r²SCAN gives Ni2Zn3 (P4/mmm) a Ni 3d PDOS per atom integrated over occupied states of 9.1, a centroid of the occupied Ni 3d PDOS (EF = 0) of -1.82 eV, a Zn 3d PDOS per atom integrated over occupied states of 10 and a centroid of the occupied Zn 3d PDOS (EF = 0) of -7.62 eV.
r²SCAN gives DyNiSn (Pnma) a Dy 5d partial density of states at the Fermi level per eV per Dy atom of 0.56, a Ni 3d partial density of states at the Fermi level per eV per Ni atom of 0.52, a Sn 5s partial density of states at the Fermi level per eV per Sn atom of 0.022 and a Sn 5p partial density of states at the Fermi level per eV per Sn atom of 0.39.
r2SCAN+rVV10 gives K2OsBr4Cl2 (C2/m) a volume per atom of 28.2 A^3/atom.
r2SCAN+rVV10 predicts that Fr2SnPoS2 (C2/m) has a volume per atom of 41.0 A^3/atom.